{"compound": "a shorted capacitor of polar (Pca21) Hf0.5Zr0.5O2 (111) between Ir(111) electrodes", "system": "8 cation planes thick, ordered alloy, fcc Ir strained to fit the film, abrupt single-domain model, polarization counted from cubic fluorite", "method": "r²SCAN+rVV10", "remark": "this method missed its lab check; includes any change in the interface's bonding", "change in electron barrier height on polarisation reversal (pointing away from the electrode minus towards it) [eV]": -0.14, "change in electron Schottky barrier height on polarization reversal, scaled to a thick film (P away from minus toward the electrode) [eV]": -0.13, "eff. screening length [Å]": -0.018}
{"compound": "polar orthorhombic Hf0.5Zr0.5O2(001) thin film (space group Pca2_1) with tungsten (001) top and bottom electrodes shorted together", "system": "film: 8 cation layers, ordered alloy, single domain, electrodes: BCC W strained to film, interfaces: abrupt, polarization reference: cubic fluorite", "method": "PBEsol on r²SCAN+rVV10 geometries", "remark": "the same calculation in r2SCAN+rVV10 missed its lab check; the electrode is strained by up to 5.2%; includes any change in the interface's bonding", "change in electron barrier height on polarisation reversal (pointing away from the electrode minus towards it) [eV]": -0.19}
{"compound": "short-circuited Ru(0001)/Hf0.5Zr0.5O2(111)/Ru(0001) capacitor with a polar Pca2_1 film", "system": "6 cation planes thick, ordered alloy, hcp Ru strained to fit the film, abrupt single-domain model, polarization counted from cubic fluorite, with 1/4 O added for each outermost cation at its top interface, at the bottom electrode", "method": "PBEsol with a finer k-mesh on r²SCAN+rVV10 geometries", "remark": "the same calculation in r2SCAN+rVV10 missed its lab check; includes any change in the interface's bonding", "change in electron barrier height on polarisation reversal (pointing away from the electrode minus towards it) [eV]": -0.19}
{"compound": "a shorted capacitor of wurtzite Al0.67Sc0.33N (0001) between Ti-ended TiN(111) electrodes", "system": "8 cation planes thick, ordered alloy with zigzag chains of the rarer cation, rock-salt TiN strained to fit the film, single domain, with 1/3 N added for each outermost cation at its top interface, at the top electrode", "method": "PBEsol with a finer k-mesh on r²SCAN+rVV10 geometries", "remark": "the same calculation in r2SCAN+rVV10 missed its lab check; the electrode is strained by up to 5.6%; an interface reacted; carriers spilled into the film in r2SCAN+rVV10, so barriers and fields reflect a pinned band edge, not the interface; includes any change in the interface's bonding", "change in electron barrier height on polarisation reversal (pointing away from the electrode minus towards it) [eV]": -1.77}
{"compound": "t-PbTiO3(001) (space group P4mm) between Ir-terminated IrAl(001) electrodes in short circuit", "system": "16 cation planes thick, ending in TiO2 below and PbO above, CsCl-type IrAl strained to fit the film, abrupt single-domain model, at the top electrode", "method": "PBEsol with a finer k-mesh on r²SCAN+rVV10 geometries", "remark": "the same calculation in r2SCAN+rVV10 missed its lab check; the electrode is strained by up to 8.3%; carriers spilled into the film in r2SCAN+rVV10, so barriers and fields reflect a pinned band edge, not the interface; includes any change in the interface's bonding", "change in electron barrier height on polarisation reversal (pointing away from the electrode minus towards it) [eV]": -0.12}
{"compound": "MFM capacitor at V = 0 (film: Pca21 Hf0.5Zr0.5O2 (001), both electrodes: VN (111) with N termination)", "system": "8-cation-layer ordered-alloy film, NaCl-type VN coherently strained to it, single domain, atomically abrupt interfaces, cubic fluorite as the polarization reference", "method": "PBEsol with a finer k-mesh on r²SCAN+rVV10 geometries", "remark": "the same calculation in r2SCAN+rVV10 missed its lab check; an electrode reconstructed; sensitive to spin; includes any change in the interface's bonding", "change in electron barrier height on polarisation reversal (pointing away from the electrode minus towards it) [eV]": -0.96}
{"compound": "wurtzite Al0.67Sc0.33N(0001) film sandwiched between two Al(111) electrodes under short-circuit boundary conditions", "system": "8 cation planes thick, ordered alloy with zigzag chains of the rarer cation, fcc Al strained to fit the film, abrupt single-domain model, with 1 N removed and 1 O added for each outermost cation at its top interface, at the bottom electrode", "method": "PBEsol on r²SCAN+rVV10 geometries", "remark": "the same calculation in r2SCAN+rVV10 missed its lab check; an electrode reconstructed; carriers spilled into the film in r2SCAN+rVV10, so barriers and fields reflect a pinned band edge, not the interface; includes any change in the interface's bonding", "change in electron barrier height on polarisation reversal (pointing away from the electrode minus towards it) [eV]": -0.35}
{"compound": "SrVO3/t-BaTiO3 (P4mm)/SrVO3 (001) junction with VO2-terminated electrodes at zero bias (short circuit)", "system": "t_FE = 17 cation layers, BaO-terminated, cubic perovskite SrVO3 strained to the FE lattice, sharp interfaces, single domain", "method": "PBEsol with a finer k-mesh on r²SCAN+rVV10 geometries", "remark": "the same calculation in r2SCAN+rVV10 missed its lab check; carriers spilled into the film in r2SCAN+rVV10, so barriers and fields reflect a pinned band edge, not the interface; includes any change in the interface's bonding", "change in electron barrier height on polarisation reversal (pointing away from the electrode minus towards it) [eV]": 0.48}
{"compound": "short-circuited Re(0001)/HfO2(001)/Re(0001) capacitor with a polar Pca2_1 film", "system": "8 cation layers thick, hcp Re strained to match the film, abrupt interfaces, single domain, polarization relative to cubic fluorite", "method": "RPBE on r²SCAN+rVV10 geometries", "remark": "the same calculation in r2SCAN+rVV10 missed its lab check; the electrode is strained by up to 5.3%; includes any change in the interface's bonding", "change in electron barrier height on polarisation reversal (pointing away from the electrode minus towards it) [eV]": -1.00}
{"compound": "MFM capacitor at V = 0 (film: Pca21 HfO2 (001), both electrodes: NbN (111) with N termination)", "system": "d = 8 cation planes, B1-phase NbN strained to be commensurate with the film, one domain, abrupt junctions, P referred to the cubic fluorite parent phase", "method": "PBEsol on r²SCAN+rVV10 geometries", "remark": "the same calculation in r2SCAN+rVV10 missed its lab check; an electrode reconstructed; includes any change in the interface's bonding", "change in electron barrier height on polarisation reversal (pointing away from the electrode minus towards it) [eV]": -0.91}
{"compound": "MFM capacitor at V = 0 (film: Pca21 Hf0.5Zr0.5O2 (001), both electrodes: TiN (111) with Ti termination)", "system": "8 cation planes thick, ordered alloy, rock-salt TiN strained to fit the film, abrupt single-domain model, polarization counted from cubic fluorite, with 1/6 O removed for each outermost cation at its top interface, at the top electrode", "method": "PBEsol on r²SCAN+rVV10 geometries", "remark": "the same calculation in r2SCAN+rVV10 missed its lab check; a band edge is near the Fermi level in r2SCAN+rVV10, so carriers may spill into the film; includes any change in the interface's bonding", "change in electron barrier height on polarisation reversal (pointing away from the electrode minus towards it) [eV]": 0.40}
{"compound": "polar orthorhombic ZrO2(001) thin film (space group Pca2_1) with nickel-terminated NiSi2(001) top and bottom electrodes shorted together", "system": "film thickness 8 cation planes, fluorite-structured NiSi2 strained in-plane to match the film, atomically sharp interfaces, single-domain state, P measured from cubic fluorite", "method": "LDA on r²SCAN+rVV10 geometries", "remark": "the same calculation in r2SCAN+rVV10 missed its lab check; the electrode is strained by up to 5.8%; includes any change in the interface's bonding", "change in electron barrier height on polarisation reversal (pointing away from the electrode minus towards it) [eV]": -0.15}